[DFT-PBEsol] ordered Hf1.5Zr1.5Ru2Ir (Pmma), 2/2 superlattice: V/N = 16.9 Å³/atom
[rev-vdW-DF2] LaFI2, sheet, two monolayers in the same orientation, iodine above lanthanum: EA = 3.99 eV
[DFT-r2SCAN] Cr2TiSe4 (C2/m): ΔHf = -1.01 eV atom⁻¹
[r2SCAN+D3(BJ)] NbSeS (R3m), 1 + 1 superlattice: electronic DOS in a window of about ±0.4 eV centered on the Fermi energy = 0.533 states/eV per atom
[DFT-HSE06] NpO2F2, sheet, two monolayers in the same orientation, oxygen above oxygen: magnetic moment = 0.20 Bohr magnetons per atom
[WC] Hf3Ti3Te4Se2 (R32), 1/1 superlattice: computed bandgap = 0.00 eV
[MACE-MPA-0 (machine-learned potential)] Ti4Ir (I4/m): V/N = 16.1 Å³/atom
[DFT-HSE06] Cr4BC (P4/nbm), 1/1 superlattice: computed bandgap = 0.00 eV
[DFT (LDA)] TiMoCu (P4/nmm): electronic DOS in a window of about ±0.4 eV centered on the Fermi energy = 0.609 states/eV per atom
[DFT-PBEsol] YGaGe2 (P4/mmm): electronic DOS in a window of about ±0.4 eV centered on the Fermi energy = 0.370 states/eV per atom, modulus of rigidity (Hill average) = 37.25 GPa, Young's modulus (Voigt–Reuss–Hill average) = 96.86 GPa, C11 = 119.8 GPa, C12 = 60.60 GPa, C13 = 64.11 GPa
[EAM (force field)] ordered Zr0.5Ti0.5Al3 (I4mm), 1/1 superlattice: V/N = 17.6 Å³/atom
[DFT-PBEsol] LiSmTe2 (R-3m): electronic DOS in a window of about ±0.4 eV centered on the Fermi energy = 2.102 states/eV per atom, degree of spin polarisation around EF = 86.82 %, maximum local spin moment = 5.292 μ_B